First-principles data

At the PET-MAD-S 1.6+D3(BJ) (machine-learned potential) level, Hg3Cd2MgTe6 (space group P3m1, #156) (remark: without LO-TO splitting) shows a maximum zone-center phonon frequency (no LO-TO splitting) of 270 cm⁻¹.